compound & case & theory & remark & result \\
\hline
initially bare Mo(110), after adsorbing 3.6 N per nm² & reaction 1/2 N2(g) → N(surface), 0.84 nm² cell & rev-vdW-DF2//r2SCAN+rVV10 & r2SCAN+rVV10 missed its lab check & mean reaction energy (from zero up to this coverage) -1.88 eV; mean reaction energy (from 1.2 per nm² up to this coverage) -1.97 eV \\
O-covered diamond(100) at 1.0 O atoms/nm², starting from the clean (2×1) symmetric-dimer surface & reaction 1/2 O2(g) → O(surface), lateral cell area of 1.01 nm² & rev-vdW-DF2//r2SCAN+rVV10 & r2SCAN+rVV10 missed its lab check on metals; r2SCAN+rVV10's magnetism here may be an artefact & mean reaction energy (from zero up to this coverage) -2.20 eV \\
Ir(111) + 3.9 Br/nm² (adsorbed on the bare surface) & reaction 1/2 Br2(g) → Br(surface), lateral cell area of 0.76 nm² & RPBE//r2SCAN+rVV10 & r2SCAN+rVV10 missed its lab check & mean reaction energy (from zero up to this coverage) -1.16 eV; mean reaction energy (from 1.3 per nm² up to this coverage) -1.11 eV \\
rearranged form of bare C54-TiSi2(001), after adsorbing 23.0 H per nm² & reaction H(g) → H(surface), 1.57 nm² cell & rev-vdW-DF2//r2SCAN+rVV10 & not checked against measurements; a rebuilt layer, which a real surface needn't reach & mean reaction energy (from zero up to this coverage) -2.54 eV \\
rearranged form of amorphous Ta2O5 with OH, after adsorbing 3.1 HF per nm² & reaction HF(g) → HF(surface, split or whole), 1.27 nm² cell & r2SCAN+rVV10 & not checked against measurements; one patch of a glass that a learned potential made & mean reaction energy (from zero up to this coverage) -1.45 eV; mean reaction energy (from 1.6 per nm² up to this coverage) -1.45 eV \\
rearranged form of amorphous Al2O3 with OH, after adsorbing 7.2 HCl per nm² & reaction HCl(g) → HCl(surface, split or whole), 1.11 nm² cell & r2SCAN+rVV10 & not checked against measurements; a rebuilt layer, which a real surface needn't reach; one patch of a glass that a learned potential made & mean reaction energy (from zero up to this coverage) -0.90 eV; mean reaction energy (from 5.4 per nm² up to this coverage) -0.40 eV \\
Si0.5Ge0.5(100)-(2×1) with one H on each dimer atom, after exchanging 3.3 H per nm² for Cl & reaction H(surface) + HCl(g) → Cl(surface) + H2(g), lateral cell area of 1.23 nm² & r2SCAN+rVV10 & this method missed its lab check on metals; one random arrangement of the alloy & mean reaction energy (from zero up to this coverage) -0.85 eV; mean reaction energy (from 1.6 per nm² up to this coverage) -0.84 eV \\
α-cristobalite SiO2(101) surface carrying 4.9 fluorine atoms per nm² on which 2.5 oxygen atoms per nm² have then been exchanged for 2 F apiece & reaction O(surface) + F2(g) → 2 F(surface) + 1/2 O2(g), lateral cell area of 1.63 nm² & r2SCAN+rVV10 & not checked against measurements & mean reaction energy (from zero up to this coverage) -4.04 eV \\
initially bare rutile TiO2(110) surface at HF coverage of 7.8 nm⁻² & reaction HF(g) → HF(surface, split or whole), lateral cell area of 1.15 nm² & r2SCAN+rVV10 & not checked against measurements; a rebuilt layer, which a real surface needn't reach; sensitive to the slab's thickness & mean reaction energy (from zero up to this coverage) -1.28 eV; mean reaction energy (from 5.2 per nm² up to this coverage) -0.76 eV \\
Cu(110) + 16.7 F/nm² (adsorbed on the bare surface) & reaction HF(g) → F(surface) + 1/2 H2(g), lateral cell area of 0.72 nm² & RPBE//r2SCAN+rVV10 & r2SCAN+rVV10 missed its lab check; a rebuilt layer, which a real surface needn't reach & mean reaction energy (from zero up to this coverage) 0.35 eV \\
Al(111) + 14.5 N/nm² (adsorbed on the bare surface) & reaction N(g) → N(surface), lateral cell area of 0.83 nm² & rev-vdW-DF2//r2SCAN+rVV10 & r2SCAN+rVV10 missed its lab check; a rebuilt layer, which a real surface needn't reach & mean reaction energy (from zero up to this coverage) -7.20 eV \\
Si(111), each top Si atom capped by one H, after adsorption of 5.2 H nm⁻² & reaction H(g) → H(surface), lateral cell area of 1.15 nm² & r2SCAN+rVV10 & this method missed its lab check on metals; a rebuilt layer, which a real surface needn't reach & mean reaction energy (from zero up to this coverage) -2.24 eV \\